formula  symmetry  system  method  remark  result
MgVO$_3$  #63  Sc at the vanadium position, 1 of 8 replaced  AM05  doubtful: it includes the strain energy of another functional's geometry  substitution energy -2.10 eV
Zr$_4$H$_3$F  #121  -  LDA  doubtful: it includes the strain energy of another functional's geometry  heat of formation -0.97 eV atom⁻¹
BaVN3  Cmcm  (100) surface, 8.5 Å film  MS0  -  total magnetic moment per atom 0.15 μB/atom
Bi$_3$Te$_4$  #166  two-dimensional crystal, number of layers: 2  rVV10  -  cleavage energy 0.45 J m-2
Cu4In3Bi  Pmm2  -  MACE-MPA-0 (machine-learned potential)  -  V/N 19.9 Å^3/atom
Rb$_2$CuCl$_2$Br$_2$  #64  (001)-oriented surface, film 3.6 angstroms in thickness  r²SCAN  -  largest atomic spin magnetic moment 0.509 μB
MgPt$_6$Bi  #123  Co at the Pt position (next to 4 Mg and 8 Pt), 1 of 24 replaced  PBEsol  -  substitution energy 0.82 eV
ordered Hf$_{0.4}$Zr$_{0.6}$N  #139  (110)-oriented surface, film 9.1 angstroms in thickness  PBEsol  -  mean density of states in a window of roughly ±0.2 eV centred on E$_F$ 0.383 states/eV per atom
SO3  P21/c  Sb substituting for S, 1 in 8  r2SCAN+D3(BJ)  -  total spin magnetic moment of the cell 1 μB; largest atomic spin magnetic moment 0.802 μB
vanadium diselenide  #160  -  PBEsol+DMFT  -  largest paramagnetic-state d-shell local moment at long times 0.577 μB; maximum short-time (τ = 0) d-shell moment 1.862 μB; quasiparticle mass renormalisation 1.603
Cs2LiRhCl6  P-3m1  S substituting for Cl, 1 in 18  r2SCAN+D3(BJ)  -  total spin magnetic moment of the cell 1 μB; largest atomic spin magnetic moment 0.475 μB
FeCoNi$_2$  #164  -  MEAM (force field)  without LO-TO splitting  top zone-centre optical mode 279 cm⁻¹
Ca6Si2O  P21/c  Hf substituting for Ca (site 1 of 3), 1 in 24  r²SCAN  -  substitution energy 1.78 eV
CdSn4Te5  I4/m  (100) surface, 9.8 Å film  PBEsol  -  valence band maximum below the vacuum level 4.19 eV
ordered TiPtGe$_{0.25}$Si$_{0.75}$  #121  neutral Cu at an interstitial site, 24-atom host supercell, chemical potentials taken from the elemental phases  PBEsol  doubtful: it includes the strain energy of another functional's geometry  E$_{form}$ 1.33 eV
InGaAsSb  P2221  (110) surface, 13.0 Å film  r²SCAN  -  CBM depth below vacuum 4.04 eV
TiSnSe$_4$  #13  two-dimensional crystal, number of layers: 2  HSE06+D3  -  CBM depth below vacuum 5.34 eV
Pt2Sn3  P63/mmc  Al substituting for Sn (10-fold site), 16.7% Al  HLE17  -  mean density of states in a window of roughly ±0.4 eV centred on E$_F$ 0.344 states/eV per atom
Au5Cu  Cmmm  (100) surface, 9.8 Å film  r2SCAN+D3(BJ)-ATM  -  vacuum work function 4.93 eV
YNpSb$_2$  #123  -  HISS  -  computed bandgap 0.00 eV
sodium triniobate  #72  W at the Nb position (8-fold site), 1 of 6 replaced  r²SCAN  -  cell length a 7.334 Å; unit-cell parameter b 10.30 Å; unit cell dimension c 7.028 Å; average nearest-neighbor distance at the 8-coordinate dopant site 2.053 Å; relative change in volume per atom -0.803 %
Hg$_2$ZnTe$_3$  #156  Li at the Hg position (site 1 of 2), 1 of 8 replaced  r2SCAN+rVV10  -  substitution energy -1.14 eV
Sc$_4$PtNi$_3$  #166  (11$\bar{2}$0)-oriented surface, film 4.5 angstroms in thickness  HSE12s  -  vacuum work function 3.20 eV
PtPd3In4  R3  neutral Pt vacancy, 32-atom cell, from the pure elements  PET-OMAD-S (machine-learned potential)  -  E$_{form}$ 1.21 eV